Calculated properties

formula & space group & functional & volume [Å3/atom] \\
\hline
Ni$_{5}$RhGa$_{2}$ & Pbam, orthorhombic & r2SCAN meta-GGA & 11.6 \\
EuPd$_{2}$Cu$_{3}$ & P6/mmm, hexagonal & r2SCAN meta-GGA & 16.4 \\
TmHIBr & R3m, rhombohedral & r2SCAN+rVV10 & 23.3 \\
La2NiPtC & P4/mmm & r2SCAN meta-GGA & 20.4 \\
C$_{20}$H$_{14}$O$_{4}$ & P$\bar{1}$, triclinic & r2SCAN+rVV10 & 9.1 \\
MgInSn & P2/m, monoclinic & r2SCAN meta-GGA & 24.5 \\
Zr$_{3}$CoGa & C2/m, monoclinic & r2SCAN meta-GGA & 19.3 \\
Rb$_{2}$AuCl & Cmcm, orthorhombic & r2SCAN+rVV10 & 35.3 \\
AgCuPtF$_{6}$ & P4$_{2}$nm, tetragonal & r2SCAN meta-GGA & 13.8 \\
Sr$_{2}$Pt$_{4}$AgAs$_{3}$ & P$\bar{4}$m2, tetragonal & r2SCAN meta-GGA & 20.2 \\
Ba$_{2}$PdAu$_{7}$ & P$\bar{4}$m2, tetragonal & r2SCAN meta-GGA & 23.6 \\
1H-CaAlSi & - & r2SCAN meta-GGA & 22.3 \\
CuZr$_{5}$S$_{10}$ & P1, triclinic & r2SCAN meta-GGA & 22.1 \\
La$_{2}$PdCu$_{2}$ & C2/m, monoclinic & r2SCAN meta-GGA & 23.2 \\
RbTlBiBr$_{6}$ & P312, trigonal & r2SCAN+rVV10 & 38.8 \\
Hf$_{2}$AsS$_{2}$ & R$\bar{3}$m, rhombohedral & r2SCAN+rVV10 & 21.3 \\